Simulation summary

Compound	Case	Functional	Remark	Result
an extra C atom in amorphous W2C	in one cell, at the highest saddle of the easiest endless path, with nearby atoms W 1.91, W 1.92, W 2.10, W 2.40 Å away	r2SCAN	a learned potential made the glass	net Bader charge of the carbon atom -1.25 e; approximate volume change per added C atom 8.8 Å^3; maximum host-atom displacement (C atom) 0.55 angstrom
amorphous Ga2O3	reaction Ga-O + H2 → Ga-H + H-O of one molecule with one Ga-O bond, at one 1.84 Å bond picked as typical, with the attacked Ga bonded to 5 O, and the leaving O to 3 Ga at angles of 99° and 129° to the bond, with the molecule beside it, before it reacts	r2SCAN+rVV10	a learned potential made the glass	distance between the attacked Ga and the leaving O 1.85 angstrom; distance between the attacked Ga and the attacking H of the molecule 3.07 angstrom; distance between the molecule's attacking and transferred hydrogen atoms 0.75 angstrom; leaving O–transferred H separation 2.89 angstrom
gaseous Ir(MeCp)(CO)	name: carbonyl(methylcyclopentadienyl)iridium	G0W0@ωB97X-D3(BJ)//ωB97X-D3(BJ)	not checked against measurements; a ground state's spin is unsure	EB of occupied level 19 (numbered from the HOMO, degenerate levels grouped) 15.0 eV; EB of occupied level 20 (numbered from the HOMO, degenerate levels grouped) 15.8 eV; EB of occupied level 21 (numbered from the HOMO, degenerate levels grouped) 17.3 eV; EB of occupied level 22 (numbered from the HOMO, degenerate levels grouped) 18.2 eV; EB of occupied level 23 (numbered from the HOMO, degenerate levels grouped) 18.4 eV; EB of occupied level 24 (numbered from the HOMO, degenerate levels grouped) 18.5 eV
reaction H2O* + Cl* → HCl* + OH* on Al-terminated Ni2Al3(10-11)	-	rev-vdW-DF2	not checked against measurements	reaction energy relative to isolated adsorbed species, without coadsorbate interactions 0.69 eV